Computed values

r2SCAN+rVV10 gives the band of the O-H stretch of hydrogen-bonded OH bonded to two Al and Hf (2 modes per cell) at the reacting site after the step O-H* + Hf(MeCp)2Me(OMe) → O-Hf(MeCp)2(OMe)* + CH4 on hydroxylated α-Al2O3(0001), with 15.3 bridging OH per nm² (1.4 nm² cell) (remark: such values missed their lab check in r2SCAN+rVV10; the product may have lower forms) an ω_harm (intensity-weighted mean) of 3455 1/cm and a harmonic band position after H → D exchange of 2515 1/cm.
r2SCAN+rVV10 gives the band of the rock of CH3 bonded to N (the 4th highest in wavenumber of 4 such; one mode per cell) at the reacting site after the step N-H* + SiMe3(NMe2) → N-SiMe2(NMe2)* + CH4 on β-Si3N4(0001) with NH2 and NH coverages of 6.0 and 6.0 nm⁻² (supercell cross-section 1.5 nm²) (remark: such values missed their lab check in r2SCAN+rVV10; the product may have lower forms) a harmonic normal-mode frequency of 1078 1/cm and a harmonic band position after H → D exchange of 834 1/cm.